Computed values

three-step thermal ALD of Mo on the Mo(110) surface with sequential MoCl4, CH3CH2I and H2 exposures, doses: 10 Pa for 2 s then 100 Pa for 10 s then 100 Pa for 10 s, with 5 s purges / a mean-field microkinetic model on RPBE//rev-vdW-DF2 (worse than guessing on published processes) (remark: this model missed its lab check; no growth of Mo, with solid Mo2C favoured; that may be false, as this functional puts deposition too far uphill; not yet steady) / net growth per cycle (GPC) of Mo at 400 °C: -0.14 atoms/nm²